Formula & System & Functional & Remark & Result \\
\hline
freestanding (100)-oriented ZrO$_2$ thin film 8 cation layers thick, cut from the ferroelectric orthorhombic Pca2_1 phase & polar axis along c, 2 O per surface replaced by 2 F each, per 26 Å² cell & r2SCAN+rVV10 & not checked against measurements & mean bond length of F bound to 1 cation (at the surface) 1.90 Å; mean Bader charge of F bound to 1 cation (at the surface) -0.66 e; mean bond length of F bound to 2 cations (at the surface) 2.11 Å; mean Bader charge of F bound to 2 cations (at the surface) -0.74 e; mean bond length of O bound to 3 cations (at the surface) 2.13 Å; mean Bader charge of O bound to 3 cations (at the surface) -1.33 e \\
freestanding (111)-oriented Hf$_{0.5}$Zr$_{0.5}$O$_2$ thin film 2 cation layers thick, cut from the ferroelectric orthorhombic Pca2_1 phase & polar c axis, alternating Hf/Zr planes, 4 × (O → 2 F) per 45 Å² surface cell on each side & r2SCAN+rVV10 & not checked against measurements; it may have no barrier to the lower form; only metastable & mean bond length of F bound to 1 cation (at the polarization's positive face) 1.89 Å; mean Bader charge of F bound to 1 cation (at the polarization's positive face) -0.65 e; mean bond length of F bound to 2 cations (at the polarization's positive face) 2.13 Å; mean Bader charge of F bound to 2 cations (at the polarization's positive face) -0.74 e; mean bond length of F bound to 3 cations (at the polarization's positive face) 2.20 Å; mean Bader charge of F bound to 3 cations (at the polarization's positive face) -0.76 e \\